With DD-r²SCANH, we obtain for CsAuHgTe2 [Cmme] a theoretical energy band gap of 1.74 eV.
With r2SCAN meta-GGA, we obtain for In4AlGaP2As4 [Cm] (-0.75% biaxial strain in the (001) plane) a theoretical energy band gap of 0.67 eV.